First-principles data

formula; symmetry; case; functional; result
NaLiSrZnAs₂; P3m1, no. 156; -; G0W0@r2SCAN (with r2SCAN's spin-orbit coupling added); "computed minimum direct band gap (G0W0+SOC) 0.77 eV; computed offset of the smallest direct gap above the band gap in G0W0 with SOC 0.00 eV"
ordered Mg₀.₄Cd₀.₂Zn₀.₄Te; I4̄m2, no. 119; (1110) face; the study of adsorption in HSE06 (starting from r2SCAN+rVV10's structures); "DFT-HSE06 adsorption energy of atomic oxygen 1.03 eV; DFT-HSE06 adsorption energy of atomic sulfur 0.35 eV; HSE06 adsorption energy of O relative to that of S 0.68 eV"
ordered K₀.₅Na₀.₅Pt₂Al₄; P3m1, no. 156; -; r²SCAN; "ρ 5.86 g/cm^3; cohesive energy (E_coh) 4.60 eV atom⁻¹; electronic density of states at the Fermi level N(EF) 0.351 per eV per atom"
In₂Ga₄O₉; P6₃/mcm, no. 193; -; r²SCAN; bulk elastic modulus 204 GPa
CaAl₄; I4/mmm, no. 139; (110) face; r²SCAN; surface formation energy 0.85 J/m²
Zn7GeF16; C2; -; r²SCAN; net spin moment 0.00 Bohr magnetons per atom
Cs₆Pb₅InBr₁₈; P1, no. 1; (010) face; r2SCAN+rVV10; surface formation energy 0.23 J/m²
NaBiSe₂; Fd3̄m, no. 227; -; HSE; computed band gap 2.04 eV